Computed values

We ran GGA-PBEsol on 1H-CaAlSi and found that its formation energy per atom is -0.40 eV per atom.

When InGaNSb in R3m is calculated with GGA-PBEsol (remark: without LO-TO splitting), the ω_max(Γ) is 539 1/cm.

When Pb3SiGe2Cl18 in R32 is calculated with MACE-MPA-0+D3(BJ) (machine-learned potential) (remark: doubtful: the cell and its end members may not have kept one structure), the energy of mixing ΔE_mix (reference states: PbGeCl6 and PbSiCl6, both in space group P312) is -2.657 meV atom⁻¹.

When the (001) surface of Mo in Im-3m (7.8 Å film) is calculated with DFT-LDA, the DOS near E_F (about ±0.2 eV) is 1.360 states/eV per atom.

We ran GGA-PBEsol on tetragonal hafnium dihydride(100) (8.7 Å slab) and found that its extent of the slab's atomic coordinates along the surface normal is 7.055 Å and its separation of the closest pair of atoms is 1.917 Å.

We ran GGA-PBE on ordered Zr0.5Ti0.5O2(100) in Pmn2_1 (3.9 Å slab) (remark: doubtful: it includes the strain energy of another functional's geometry) and found that its E_surf is 0.38 J m⁻².

When CoAl2(001) in P2/m (19.0 Å slab) is calculated with GGA-PBE, the average nearest-neighbour interatomic distance is 2.492 Å, the extent of the slab's atomic coordinates along the surface normal is 17.50 Å and the separation of the closest pair of atoms is 2.454 Å.

When the (11-20) surface of MgZnO2 in P3m1 (9.8 Å film) is calculated with PBEsol+D3(BJ), the E_surf is 1.77 J m⁻².